Computed values

Within DFT (PBEsol), Au4GaPb in R3 (at 12 GPa) is found to have a change in volume of -9.807 %.
ordered W0.5Mo0.5PI in No. 187 (at 6 GPa) was studied in PBE+D3(BJ), where its change in volume equals -6.043 %.
ZnNb2Se6 in P42/mnm (at 8 GPa) was studied in DFT (PBE), where its change in volume equals -8.888 %.
SrSc2SnO6 in R32 (at 12 GPa) was studied in DFT (PBE), where its change in volume equals -8.331 %.
Within DFT (PBEsol), InAl5N6 in P3m1 (at 15 GPa) is found to have a change in volume of -6.749 %.
Ca1 Mg1 Se8 Te2 in No. 82 (at 8 GPa) was studied in DFT (PBEsol), where its change in volume equals -11.06 %.
matlockite (PbFCl) in P4/nmm (at 4 GPa) was studied in DFT (PBEsol), where its change in volume equals -5.687 %.
Bi1 Mg1 Re1 Sb1 in No. 139 (at 2 GPa) was studied in DFT (PBEsol), where its change in volume equals -2.606 %.